First-principles data

Within DD-PBE0, V_O defect in amorphous In-Sc oxide, In/Sc = 5/1 (mean across sites) (remark: a learned potential made the glass; not checked against measurements; leaves out sites that trap nothing; at some sites another trap is over 1 eV lower) is found to have a transition level below conduction band (+2/0) of -0.12 eV, a transition level below conduction band (+2/0, after any downhill hop at each charge) of -0.27 eV and a transition level below conduction band (+2/0, with both charges kept at one site) of 0.17 eV. one F atom replacing one O atom in a-InGaZnO4 cooled at a rate of 270 K ps⁻¹ (O site originally coordinated by two Zn at 1.87 and 1.98 Å and two In at 2.08 and 2.22 Å) was studied in HSE06 hybrid DFT (remark: a learned potential made the glass; not checked against measurements; one site in one model; one of its charges may have a lower form; includes a lasting rearrangement of the glass), where its transition level below conduction band (+1/-1) equals -0.99 eV. Within HSE06 hybrid DFT, V_O defect in amorphous In-Zn oxide, In/Zn = 1/2 (mean across sites) (remark: a learned potential made the glass; not checked against measurements; the RPA puts such levels lower in energy; leaves out sites that trap nothing, so probably too deep for the whole film; some of its traps are shallow in r2SCAN, and may ionise in a larger cell) is found to have a transition level below conduction band (+2/0) of -0.31 eV. the N_O defect in a-In-Ga-Zn-O with a cation ratio of In:Ga:Zn = 1:2:1 (at an O site with original bond lengths of 1.82 and 1.87 Å (Ga–O) and 2.08 Å (In–O)) was studied in HSE06 hybrid DFT (remark: a learned potential made the glass; not checked against measurements, and a related check on crystals missed; the RPA puts such levels lower in energy; one site in one model; includes a lasting rearrangement of the glass), where its transition level below conduction band (+1/-1) equals 0.97 eV. Y on B's site in free-standing monolayer h-BN was studied in HSE06 hybrid DFT (remark: the conduction band edge is a weakly bound state; such values missed their lab check), where its transition level below conduction band (+1/0) equals 6.14 eV. a V_O filled by one H in amorphous In-Ge-O, In:Ge = 5:1 (mean across sites) was studied in DD-PBE0 (remark: a learned potential made the glass; not checked against measurements; some of its traps are shallow in r2SCAN, and may ionise in a larger cell), where its transition level below conduction band (+1/-1) equals -0.55 eV and its transition level below conduction band (+1/-1, after any downhill hop at each charge) equals -0.77 eV. Within HISS, interstitial H in non-crystalline In-Si oxide of metal ratio In:Si = 14:1 (mean across sites) (remark: a learned potential made the glass; not checked against measurements; some of its traps are shallow in r2SCAN, and may ionise in a larger cell) is found to have a transition level below conduction band (+1/-1) of -0.92 eV and a transition level below conduction band (+1/-1, after any downhill hop at each charge) of -0.90 eV. self-trapped holes (a peroxide at charge +2) in amorphous Ga-Zn oxide (Ga:Zn = 1:2) (within a few Å of an O site at E_V, original Zn–O bond distances 1.94/1.95/1.99/2.04 Å) was studied in HSE06 (relaxed in HSE06) (remark: a learned potential made the glass; not checked against measurements, and a related check on crystals missed; one site in one model), where its transition level below conduction band (+2/0) equals 2.35 eV, its transition level below conduction band (+2/+1) equals 2.33 eV, its transition level below conduction band (+1/0) equals 2.38 eV, its transition level above valence band (+2/0) equals 0.44 eV, its transition level above valence band (+2/+1) equals 0.46 eV and its transition level above valence band (+1/0) equals 0.42 eV. Within r²SCAN+rVV10 + spin-orbit coupling, NH2-for-Se substitution in a suspended 2H-WSe2 monolayer (remark: such values missed their lab check) is found to have a transition level below conduction band (0/-1) of -0.26 eV. Within HISS, V_O defect in amorphous In-Zn oxide, In/Zn = 1/1 (mean across sites) (remark: a learned potential made the glass; not checked against measurements; leaves out sites that trap nothing, so probably too deep for the whole film; some of its traps are shallow in r2SCAN, and may ionise in a larger cell) is found to have a transition level below conduction band (+2/0) of -0.01 eV and a transition level below conduction band (+2/0, after any downhill hop at each charge) of -0.18 eV. Within r2SCAN meta-GGA, interstitial H in non-crystalline In-Sn oxide of metal ratio In:Sn = 9:1 (realization no. 6 of the 153-atom cell) (remark: a learned potential made the glass; not checked against measurements; the RPA puts such levels lower in energy; the trap may ionise in a larger cell) is found to have a transition level below conduction band (+1/-1, between each charge's most stable site) of -1.22 eV. Within HISS, V_O defect in amorphous Sn-Zn oxide, Sn/Zn = 2/1 (mean across sites) (remark: a learned potential made the glass; not checked against measurements; some of its traps are shallow in r2SCAN, and may ionise in a larger cell) is found to have a transition level below conduction band (+2/0) of -0.15 eV, a transition level below conduction band (+2/0, after any downhill hop at each charge) of -0.31 eV and a transition level below conduction band (+2/0, with both charges kept at one site) of 0.14 eV.